According to MACE-MPA-0 (machine-learned potential), tin monoxide (Cmce, no. 64) (remark: doubtful: it includes the strain energy of another functional's geometry) has a heat of formation of -1.28 eV atom⁻¹. Measurements on SnO (P4/nmm) find a formation enthalpy of -280.7 kJ/mol (298 K).